{"formula": "CaSbO2I", "sg": "P21/m", "xc": "r²SCAN+rVV10", "ΔEf [eV atom⁻¹]": -2.04}
{"formula": "NaCdIn2", "sg": "Cmcm", "xc": "r²SCAN+rVV10", "V/N [Å³/atom]": 25.1}
{"formula": "CaPbS2", "sg": "I41/amd", "xc": "vdW-DF-cx", "ΔEf [eV atom⁻¹]": -1.42}
{"formula": "Pd2SbI2", "sg": "R3m", "xc": "r²SCAN+rVV10", "V/N [Å³/atom]": 26.3}
{"formula": "KV3O6(SeO3)(TeO3)", "sg": "P63", "xc": "r²SCAN", "volumetric mass density [g/cc]": 3.84, "decomposition energy ΔEd (compound minus competing phases) [meV atom⁻¹]": 2, "E_coh [eV atom⁻¹]": 4.97}
{"formula": "CaSn2N2", "sg": "P-3m1", "xc": "r²SCAN", "r2SCAN high-frequency relative permittivity": 8.77}
{"formula": "xenotime-type ScPO4", "xc": "r²SCAN with independent particles and HSE06's gap", "constringence": 56.5}
{"formula": "Cr2Ti2CN3", "sg": "Imm2", "xc": "r²SCAN", "ΔEf [eV atom⁻¹]": -1.15}
{"formula": "YbRhH3", "sg": "Pm-3m", "xc": "r²SCAN", "ΔEf [eV atom⁻¹]": -0.66}
{"formula": "Ca2In3I7", "sg": "Immm", "xc": "optB86b-vdW", "volumetric mass density [g/cc]": 4.43, "decomposition energy ΔEd (compound minus competing phases) [meV atom⁻¹]": 97}
{"formula": "NiHg4", "sg": "Im-3m", "xc": "r²SCAN", "volumetric mass density [g/cc]": 12.75, "E_coh [eV atom⁻¹]": 1.31, "electronic density of states at the Fermi level N(EF) [per eV per atom]": 0.25}
{"formula": "BaPb(BO3)2", "sg": "R-3", "xc": "r²SCAN", "volumetric mass density [g/cc]": 5.59, "decomposition energy ΔEd (compound minus competing phases) [meV atom⁻¹]": -9, "E_coh [eV atom⁻¹]": 5.75}
{"formula": "NaBeF3", "sg": "Cc", "xc": "r²SCAN+rVV10", "remark": "without LO-TO splitting", "highest optical phonon frequency at Γ [cm⁻¹]": 985}
{"formula": "Ni2AlSi", "sg": "Fm-3m", "xc": "r²SCAN", "electrical resistivity at 300 K [uOhm cm]": 9.5}
{"formula": "Ra3Ga2N4", "sg": "Pnna", "xc": "HSE", "computed smallest direct gap [eV]": 2.04}
{"formula": "CaY3ScSi3", "sg": "P-31m", "xc": "GGA-PBEsol", "minimum plasma frequency over all directions [eV]": 1.20, "maximum plasma frequency over all directions [eV]": 1.29, "root-mean-square Fermi speed ⟨v_F²⟩^(1/2) [10⁵ m/s]": 1.45, "resistivity scaling figure of merit ρ0 × λ [10⁻¹⁶ Ω m²]": 48.9, "minimum ρλ over the transport axes [10⁻¹⁶ Ω m²]": 48.3, "ρλ along the worst axis [10⁻¹⁶ Ω m²]": 50.0}